HISS run on interstitial H near the interface of orthorhombic Hf0.5Zr0.5O2(100) on amorphous Al2O3, 3.5 Å into the amorphous Al2O3 from interface 1, bonded to 1 O at charge +1, bonded to 2 Al at charge -1 (remark: one site in one model; its depth differs with its charge; the same calculation in HSE06 missed its lab check) finished: effective correlation energy U_eff at charge state 0 = -3.39 eV
r²SCAN run on interstitial C near the SiO₂/4H-SiC interfaces on both polar faces (model 3), 4.9 Å into the amorphous SiO2 from interface 1, the Si face, (0001), of 4H-SiC against SiO2, bonded to 1 O + 1 Si at charge +2, bonded to 1 O + 2 Si at charge -1 (remark: one site in one model; includes a wider rearrangement of the stack; the same calculation in HSE06 missed its lab check) finished: effective correlation energy U_eff at charge state 0 = 2.31 eV
r²SCAN run on Zn replacing Al near the interface of an amorphous Al₂O₃ layer on amorphous InGaZnO₄, 5.0 Å into the amorphous Al2O3 from interface 1, at a site bonded to 5 O (remark: one site in one model; not converged with the cell's size; the same calculation in HSE06 missed its lab check) finished: effective correlation energy U_eff at charge state 0 = 1.03 eV
r²SCAN run on interstitial Si near the interface of HfO2/SiO2 on Si(001), 1.3 Å into the amorphous HfO2 from interface 2, the first interface of SiO2 with HfO2, bonded to 1 Hf + 3 O at charge +2, bonded to 3 O + 1 Si at charge 0 (remark: one site in one model; includes a wider rearrangement of the stack; its depth differs with its charge; the same calculation in HSE06 missed its lab check) finished: effective correlation energy U_eff at charge state +1 = 0.27 eV
r²SCAN run on a-In-Zn-O (In:Zn = 5:1) containing an O_i defect, at a site where it rests at charge 0 as a peroxide ion, with O bonded to In at 2.26 Å, In at 2.33 Å, and O bonded to Zn at 2.06 Å, In at 2.29 Å, In at 2.36 Å (remark: a learned potential made the glass; not checked against measurements, and a related check on crystals missed; a single hole may be bound too weakly; one site in one model; includes a lasting rearrangement of the glass; a lower form of another sort isn't counted) finished: correlation energy U = -0.48 eV
HISS run on O interstitial near the m-HfO₂(001)/a-SiO₂ interface, 5.5 Å into the amorphous SiO2 from interface 1, bonded to 1 O at charge +2, bonded to 2 Si at charge -2 (remark: one site in one model; includes a wider rearrangement of the stack; the defect moves or rebonds away from this site; its depth differs with its charge; the same calculation in HSE06 missed its lab check) finished: effective correlation energy U_eff at charge state +1 = -0.85 eV, effective correlation energy U_eff at charge state 0 = 1.90 eV
r²SCAN run on an O vacancy near the interface of amorphous Al2O3 on ZnO(11-20), 2.3 Å into the ZnO from interface 1, at a site bonded to 4 Zn (remark: one site in one model; the same calculation in HSE06 missed its lab check) finished: effective correlation energy U_eff at charge state +1 = -0.50 eV
HSE06 run on O interstitial near the amorphous HfO₂/amorphous InGa₃Zn₂O₈ interface, 3.4 Å into the amorphous HfO2 from interface 2, bonded to 2 Hf + 1 O at charge +2, bonded to 3 Hf at charge -2 (remark: one site in one model; the defect moves or rebonds away from this site; its depth differs with its charge; this method missed its lab check) finished: effective correlation energy U_eff at charge state -1 = -0.52 eV
r²SCAN run on oxygen vacancy near the interface of (0001)-oriented GaN with Al₂SiO₅, 4.8 Å into the amorphous Al2SiO5 from interface 2, the N face, (000-1), of GaN against Al2SiO5, at a site bonded to 3 Al (remark: one site in one model; includes a wider rearrangement of the stack; not converged with the cell's size; a lower structure may be missing; the same calculation in HSE06 missed its lab check) finished: effective correlation energy U_eff at charge state +1 = -2.00 eV
HISS run on interstitial H near the interface of pseudomorphic Si on Si0.75Ge0.25(001), 4.1 Å into the Si from interface 1, bonded to 2 Si at charge +1, bonded to 1 Si at charge -1 (remark: one site in one model; the same calculation in HSE06 missed its lab check) finished: effective correlation energy U_eff at charge state 0 = -0.19 eV
HISS run on Ga on As's site near the interface of Al2O3 on As-terminated GaAs(001), 6.5 Å into the GaAs from interface 2, the lower As-terminated (001) face of GaAs against Al2O3, at a site bonded to 4 Ga (remark: one site in one model; not converged with the cell's size; the same calculation in HSE06 missed its lab check) finished: effective correlation energy U_eff at charge state 0 = 0.51 eV, effective correlation energy U_eff at charge state -1 = 0.37 eV
r²SCAN run on an N vacancy near the interface of Si2N2O on Si(001), 1.4 Å into the amorphous Si2N2O from interface 1, at a site bonded to 3 Si (remark: one site in one model; includes a wider rearrangement of the stack; the same calculation in HSE06 missed its lab check) finished: effective correlation energy U_eff at charge state 0 = -0.70 eV
r²SCAN run on Ge vacancy near the SiO₂/strained Si₀.₇₅Ge₀.₂₅(110) interface (in-plane lattice parameter of Si), 4.6 Å into the Si0.75Ge0.25 from interface 2, at a site bonded to 4 Si (remark: one site in one model; a nearby site is lower; a lower state of another sort isn't counted; includes a wider rearrangement of the stack; the carrier is trapped on other atoms nearby; its rebonding leaves an atom further out short of a bond; the same calculation in HSE06 missed its lab check) finished: effective correlation energy U_eff at charge state -1 = -2.92 eV
TASK run on interstitial H near the HfO₂/InAs(001) interface, the InAs being In-terminated, 6.2 Å into the InAs from interface 1, the upper cation-terminated (001) face of InAs against HfO2, bonded to 1 As at charge +1, bonded to 1 In at charge -1 (remark: one site in one model; its depth differs with its charge; the same calculation in HSE06 missed its lab check) finished: effective correlation energy U_eff at charge state 0 = -0.80 eV
HISS run on nitrogen vacancy near the interface of (11̄00)-oriented GaN with Si₃N₄, 2.5 Å into the amorphous Si3N4 from interface 2, at a site bonded to 3 Si (remark: one site in one model; the same calculation in HSE06 missed its lab check) finished: effective correlation energy U_eff at charge state +1 = 2.45 eV, effective correlation energy U_eff at charge state 0 = 0.69 eV
HISS run on As_Ga defect near the Al₂O₃-on-In₀.₅Ga₀.₅As(110) interface, 5.0 Å into the In0.5Ga0.5As from interface 2, the lower (110) face of In0.5Ga0.5As against Al2O3, at a site bonded to 4 As (remark: one site in one model; the same calculation in HSE06 missed its lab check) finished: effective correlation energy U_eff at charge state +1 = 0.34 eV